Simulation summary

Ba<sub>3</sub>Rh<sub>2</sub>BiO<sub>9</sub> (P-3m1, trigonal), neutral O<sub>i</sub>, pure-element reservoirs, 30-atom supercell
functional: HSE
remark: doubtful: it includes the strain energy of another functional's geometry
defect formation energy: 1.02 eV

Pb<sub>2</sub>AsI (R3m, rhombohedral), neutral V<sub>Pb</sub> (6-fold site), pure-element reservoirs, 28-atom supercell
functional: GGA-PBEsol
defect formation energy: 1.27 eV

Pb3CdSSe3 (P1), neutral Cd-on-Pb antisite (site 1 of 3), 32-atom cell, from the pure elements
functional: DFT-LDA
remark: doubtful: it includes the strain energy of another functional's geometry
defect formation energy: 0.47 eV

Sr<sub>3</sub>Cr<sub>2</sub>O<sub>8</sub> (R-3m, rhombohedral), neutral V<sub>O</sub> (5-fold site), pure-element reservoirs, 26-atom supercell
functional: GGA-PBEsol
defect formation energy: 4.21 eV

TaMo2Si2C5 (P3m1), neutral C vacancy (site 4 of 5), 40-atom cell, from the pure elements
functional: PET-OMat-S (machine-learned potential)
defect formation energy: 1.34 eV

CoAuAgSn<sub>2</sub> (P3m1, trigonal), neutral V<sub>Au</sub>, pure-element reservoirs, 30-atom supercell
functional: GGA-PBEsol
defect formation energy: 0.76 eV

Sc<sub>2</sub>Zr<sub>2</sub>BiAs (I4mm, tetragonal), neutral V<sub>Sc</sub> (9-fold site), pure-element reservoirs, 30-atom supercell
functional: PET-MAD-S 1.6 (machine-learned potential)
defect formation energy: 2.01 eV

Sc<sub>6</sub>Te<sub>3</sub>SeS<sub>2</sub> (C2/m, monoclinic), neutral Sc<sub>Te</sub> (site 2 of 2), pure-element reservoirs, 36-atom supercell
functional: vdW-DF2
remark: doubtful: it includes the strain energy of another functional's geometry
defect formation energy: 4.17 eV

Sn<sub>2</sub>Te<sub>3</sub> (R-3m, rhombohedral), neutral B<sub>i</sub>, Sn-rich case, periodic cell with 35 atoms
functional: DFT-LDA
remark: doubtful: it includes the strain energy of another functional's geometry
defect formation energy: 1.37 eV

MgScGa (P31m), neutral Ga vacancy (next to 6 Mg and 3 Sc), 27-atom cell, from the pure elements
functional: MACE-MPA-0 (machine-learned potential)
defect formation energy: 1.60 eV

CoNi<sub>3</sub>Cu<sub>4</sub> (P-4m2, tetragonal), neutral V<sub>Ni</sub> (next to 2 Co, 8 Cu and 2 Ni), pure-element reservoirs, 32-atom supercell
functional: SevenNet-0 (machine-learned potential)
defect formation energy: 0.93 eV

alpha-CaB<sub>2</sub>H<sub>8</sub> (Fddd, orthorhombic), neutral V<sub>H</sub> (site 1 of 2), pure-element reservoirs, 44-atom supercell
functional: rSCAN
remark: doubtful: it includes the strain energy of another functional's geometry
defect formation energy: 1.82 eV

Sc2ZnVO6 (P1), neutral Sc vacancy (site 1 of 2), 30-atom cell, from the pure elements
functional: GGA-PBEsol
defect formation energy: 6.13 eV

KBaSb (P31m, trigonal), neutral Ba<sub>i</sub>, pure-element reservoirs, 27-atom supercell
functional: SCAN
remark: doubtful: it includes the strain energy of another functional's geometry
defect formation energy: 1.69 eV

La<sub>4</sub>PdSn<sub>3</sub> (Pmm2, orthorhombic), neutral Sn<sub>La</sub> (next to 2 La, 2 Pd and 5 Sn), pure-element reservoirs, 32-atom supercell
functional: r²SCAN
defect formation energy: 2.14 eV

KInTe<sub>2</sub> (I4/mcm, tetragonal), neutral Te<sub>In</sub>, pure-element reservoirs, 32-atom supercell
functional: SevenNet-0 (machine-learned potential)
defect formation energy: 1.14 eV

orthorhombic BaCu<sub>2</sub>S<sub>2</sub>, neutral V<sub>Ba</sub>, pure-element reservoirs, 40-atom supercell
functional: GGA-PBEsol
defect formation energy: 4.30 eV

FeCoNi<sub>4</sub>S<sub>8</sub> (I-4m2, tetragonal), neutral Co<sub>Ni</sub>, pure-element reservoirs, 28-atom supercell
functional: DFT-LDA
remark: doubtful: it includes the strain energy of another functional's geometry
defect formation energy: -0.29 eV

In3Al3P4Sb2 (P1), neutral In-on-Sb antisite (next to 1 Al and 3 In), 24-atom cell, from the pure elements
functional: AM05
remark: doubtful: it includes the strain energy of another functional's geometry
defect formation energy: 1.57 eV

Hf<sub>2</sub>ZnC (R-3m, rhombohedral), neutral V<sub>C</sub>, pure-element reservoirs, 28-atom supercell
functional: r²SCAN
defect formation energy: 3.27 eV

RbScCr<sub>2</sub>O<sub>8</sub> (C2/m, monoclinic), neutral Cr<sub>i</sub>, pure-element reservoirs, 36-atom supercell
functional: GGA-PBEsol
defect formation energy: 0.95 eV

Ba<sub>6</sub>Au<sub>2</sub>Al (Fmmm, orthorhombic), neutral Au<sub>i</sub>, pure-element reservoirs, 27-atom supercell
functional: PET-MAD-S 1.6 (machine-learned potential)
defect formation energy: -1.01 eV

Pt2Se3 (C2/m), neutral Se interstitial, 30-atom cell, Se-rich
functional: PET-OMat-S (machine-learned potential)
remark: doubtful: it includes the strain energy of another functional's geometry
defect formation energy: 2.74 eV

HfTi4MoN6 (C2/m), neutral Hf-on-Ti antisite (site 2 of 2), 36-atom cell, from the pure elements
functional: r²SCAN
remark: doubtful
defect formation energy: 0.14 eV

PbCd<sub>2</sub>STe<sub>2</sub> (P3m1, trigonal), neutral V<sub>S</sub>, pure-element reservoirs, 24-atom supercell
functional: HSE
remark: doubtful: it includes the strain energy of another functional's geometry
defect formation energy: 1.99 eV

ordered Cs<sub>0.5</sub>Na<sub>0.5</sub>C (Pbcm, orthorhombic), neutral V<sub>Na</sub>, pure-element reservoirs, 32-atom supercell
functional: r2SCAN+D3(BJ)
defect formation energy: 3.62 eV

Zr<sub>2</sub>NiS<sub>4</sub> (Cm, monoclinic), neutral Zr<sub>Ni</sub>, pure-element reservoirs, 35-atom supercell
functional: MACE-MPA-0 (machine-learned potential)
defect formation energy: -0.24 eV

Ta<sub>2</sub>RuPt (I4/mmm, tetragonal), neutral Pt<sub>Ta</sub>, pure-element reservoirs, 32-atom supercell
functional: PET-OMAD-S (machine-learned potential)
defect formation energy: -0.30 eV

Sn3Ge3Si (Imm2), neutral Si interstitial, 28-atom cell, from the pure elements
functional: r²SCAN
defect formation energy: 2.54 eV

CaPdRhGe<sub>2</sub> (I-4m2, tetragonal), neutral V<sub>Ge</sub>, pure-element reservoirs, 25-atom supercell
functional: r²SCAN
defect formation energy: 2.06 eV

TiPt<sub>3</sub>Se<sub>8</sub> (P-3m1, trigonal), neutral V<sub>Se</sub> (site 2 of 4), pure-element reservoirs, 36-atom supercell
functional: PET-MAD-S 1.6 (machine-learned potential)
remark: doubtful: it includes the strain energy of another functional's geometry
defect formation energy: 1.93 eV

CrCo2Ge (Fm-3m), neutral Co vacancy, 32-atom cell, from the pure elements
functional: r²SCAN
defect formation energy: 1.22 eV